Simulation summary

- copper (Fm-3m, no. 225), substitutional ruthenium impurity: LAK + defect scattering theory dρ_0/dc (c → 0) 9.18 μΩ cm per at.%
- dissociation of adsorbed SiClCH3 into adsorbed SiCH3 and Cl on Ir(111): optB88-vdW//rev-vdW-DF2 (remark: the same calculation in rev-vdW-DF2 missed its lab check) E_TS − E_IS, with the adsorbed reactant as initial state 0.15 eV
- amorphous 10:1:1 indium-gallium-zinc oxide, O atom (bonded to 4 In; 3.82 Å from the defect) at an O vacancy holding one H (charge +1; as H on metal; the missing O was bonded to 3 In; nearest metals In at 1.9 Å, In at 2.2 Å, In at 2.8 Å, In at 3.3 Å and In at 3.6 Å): r2SCAN (remark: such values missed their lab check; a learned potential made the glass) NQCC C_Q for ¹⁷O 4.79 MHz, electric field gradient asymmetry parameter 0.24
- elemental ruthenium (P6_3/mmc, no. 194), free-standing 0.7 nm thick (10-10) film, 6 atomic layers, both faces Ru-terminated and cut 0.78 Å above the next layer, with 8.7 H atoms/nm² adsorbed in an ordered layer on the top face, 300 K, current along [1-210]: RPBE on rescaled r2SCAN geometries (remark: not checked against measurements; functionals differ widely on its moments) width-normalised ballistic conductance for a chemical potential shift of -0.2 eV 14.1 G₀/nm, width-normalised ballistic conductance for a chemical potential shift of -0.1 eV 14.5 G₀/nm, width-normalised ballistic conductance for a chemical potential shift of +0.1 eV 12.6 G₀/nm, width-normalised ballistic conductance for a chemical potential shift of +0.2 eV 13.1 G₀/nm
- Cr–Nb pair (neutral atoms, isolated), lowest electronic state found, relative to the separate atoms: scalar-relativistic Hartree-Fock (remark: not checked against measurements) pair potential V(r) at r = 0.25 Å 10117.7 eV, pair potential V(r) at r = 0.3 Å 6724.7 eV, pair potential V(r) at r = 0.35 Å 4473.5 eV, pair potential V(r) at r = 0.4 Å 3106.0 eV, pair potential V(r) at r = 0.45 Å 2234.3 eV, pair potential V(r) at r = 0.5 Å 1638.9 eV
- hydroxylated monoclinic ZrO2(-111) with 4.5 bridging OH nm⁻², reaction O-H* + HfCp(OMe)3 → O-Hf(OMe)3* + CpH (HfCp(OMe)3 = (cyclopentadienyl)trimethoxohafnium), 1.33 nm² cell: optB88-vdW//r2SCAN+rVV10 (remark: not checked against measurements) reaction energy before product desorption, relative to the separated reactants -3.26 eV, overall energy change of reaction from isolated reactants to isolated products -2.51 eV, desorption energy E_des of the gas-phase product 0.75 eV
- surface decomposition of SiH2CH3* to SiHCH3* + H* on the Si termination of NiSi2(111): rev-vdW-DF2 (remark: this method missed its lab check) E_TS − E_IS, with the adsorbed reactant as initial state 0.76 eV
- Al2O3 layer on the (110) surface of In0.5Ga0.5As, As atom (bonded to 1 Al at 2.45 Å, 2 Ga at 2.57 Å and 1 In at 2.67 Å; 0.7 Å into the In0.5Ga0.5As from the interface) in a stack: PBEsol ΔSCF on HSE06 geometries (remark: atoms' shifts narrowly missed their lab check; one small model of the interface; the alloy is an ordered stand-in) core-level shift (CLS) of As 3d from its mean binding energy at interior sites of the In0.5Ga0.5As 0.19 eV, ΔE_B(As 3d, initial state) relative to the In0.5Ga0.5As interior mean 0.09 eV, final-state screening component of the As 3d XPS shift from the mean line in the bulk-like region of the In0.5Ga0.5As 0.10 eV
- otherwise H-saturated Ge(110) surface, band of the bend of H bonded to Ge and Si (the higher in wavenumber of 2 such; one mode per cell) at the reacting site after the step SiH3* → SiH* + H2(g) (at two bonded surface atoms (Ge-SiH3 and Ge-H)), 1.4 nm² cell: PBEsol (remark: the product may have lower forms) harmonic vibrational wavenumber ν̃ 826 cm^-1
- a-InZnO (In:Zn = 1:3), O atom (bonded to 3 In and 1 Zn at 2.07 to 2.24 Å), defect-free, quenched sample 1: r2SCAN with semicore states (remark: such values missed their lab check; a learned potential made the glass) NQCC C_Q for ¹⁷O 4.30 MHz
- a parallel bilayer of WS2 in AbA AbA stacking, under a vertical pressure of 2 GPa, sites lettered from the bottom, anions in capitals: LDA (remark: not checked against measurements) enthalpy relative to AbA BcB stacking 135.53 meV per unit cell, vdW gap d_vdW (atomic plane to atomic plane) 3.396 Å
- the sublimation 1/4 Zn4(dmae)4(Me)4(s) → ZnC5H13NO(g), molecular crystal, space group P42/n, 2 formula units per primitive cell: rev-vdW-DF2 (remark: this method missed its lab check on differences between like compounds; this functional's sublimation energies depend on the pseudopotentials) sublimation energy at 0 K without ZPE 125.3 kJ mol⁻¹, sublimation enthalpy ΔH_sub at 298 K 120.6 kJ mol⁻¹